With r2SCAN, we obtain for a neutral copper vacancy (V_Cu) (site 1 of 3) in YZr2Cu9 (#166) (simulation box of 36 atoms) an electronic density of states near the Fermi level (within about 0.4 eV) of 0.812 states/eV per atom. Calculations on a neutral oxygen vacancy (V_O) (site 4 of 5) in Fe9O10 (#2) (simulation box of 38 atoms) with r2SCAN+rVV10 (remark: not the ground state) yield an electronic density of states near the Fermi level (within about 0.4 eV) of 0.268 states/eV per atom, a spin polarization around the Fermi energy of -99.08 %, a net magnetic moment of the simulation cell (spin only) of 74 μB and a maximum spin magnetic moment on a single atom of 3.787 μB. With LDA, we obtain for Ba2IrAgN (P4/mmm) an electronic density of states near the Fermi level (within about 0.4 eV) of 0.402 states/eV per atom. With HSE06, we obtain for a neutral scandium-on-gallium antisite defect (Sc_Ga) in ScPt2Zn2Ga2 (#166) (simulation box of 28 atoms) an electronic density of states near the Fermi level (within about 0.4 eV) of 0.354 states/eV per atom. Calculations on UAsS (I4/mmm) with PBEsol+SOC (remark: doubtful) yield an electronic density of states near the Fermi level (within about 0.4 eV) of 1.453 states/eV per atom, a maximum spin magnetic moment on a single atom of 1.432 μB and a maximum on-site orbital magnetic moment (absolute value) of 1.848 μB. As measured, UAsS (P4/nmm) has an ordered moment of 1.14 μB (for U, neutron diffraction). With PBEsol, we obtain for gold at the nickel position (Au_Ni) (3-fold site) in Ti4NbNi3Ge4 (#6) (on 1 of 6 sublattice sites) an electronic density of states near the Fermi level (within about 0.4 eV) of 0.688 states/eV per atom. With r2SCAN, we obtain for mercury at the gold position (Hg_Au) in L12 Au3Cu (8.33% Hg substitution) an electronic density of states near the Fermi level (within about 0.4 eV) of 0.270 states/eV per atom. With r2SCAN, we obtain for tantalum at the indium position (Ta_In) in damiaoite (PtIn2) (3.12% Ta substitution) (remark: doubtful: the k-mesh, or the interpolation on it, may be too coarse) an electronic density of states near the Fermi level (within about 0.4 eV) of 0.357 states/eV per atom. Calculations on copper at the silver position (Cu_Ag) in RhPtAg (#129) (12.5% Cu substitution) with r2SCAN+SOC yield an electronic density of states near the Fermi level (within about 0.4 eV) of 0.893 states/eV per atom. With r2SCAN, we obtain for B substituting for O in Ba4In2O (P21/m) (1 in 4) an electronic density of states near the Fermi level (within about 0.4 eV) of 0.732 states/eV per atom. With WC, we obtain for iron at the nickel position (Fe_Ni) in ZrNi4Cu (#216) (on 1 of 16 sublattice sites) an electronic density of states near the Fermi level (within about 0.4 eV) of 0.727 states/eV per atom, a spin polarization around the Fermi energy of -13.83 %, a net magnetic moment of the simulation cell (spin only) of 3.438 μB and a maximum spin magnetic moment on a single atom of 2.256 μB. With mBEEF, we obtain for strontium at the barium position (Sr_Ba) in Ba2Cu6P3 (#189) (on 1 of 6 sublattice sites) an electronic density of states near the Fermi level (within about 0.4 eV) of 0.199 states/eV per atom.